compound	symmetry	theory	result
Ca3Se2Te	P-3m1	DFT-PBEsol	elastic Debye temperature 301.9 K
Fe3Mo3Ge2	R32	DFT-PBEsol	spin polarisation near the Fermi level 1.73 %; shear modulus (Hill average) 68.54 GPa; Young's modulus (Hill average) 184.8 GPa; highest zone-centre vibration of the computed cell 287.5 cm⁻¹; largest spin moment on one atom 1.179 μB; Poisson's ratio (Hill average) 0.348